Computed values

reaction Ru(cymene)(chd)* → Ru(cymene)* + chd* on Ru(0001) precovered with 0.6 cymene per nm², 1.59 nm² cell, chd: 1,3-cyclohexadiene, cymene: p-cymene by rev-vdW-DF2 (remark: this method missed its lab check on clean surfaces' barriers; the clean surface's value is doubtful; DFT didn't follow the whole path; the saddle is mainly another motion than the bond's breaking; it binds differently on the clean surface) => ΔE_TS relative to the clean surface (gas-phase reference for both) 2.96 eV